- LiCu$_2$B$_3$S$_6$ (I$\bar{4}$2d, tetragonal): hybrid DFT (HSE06) calculated smallest valence-to-conduction band separation at the same k-point 2.80 eV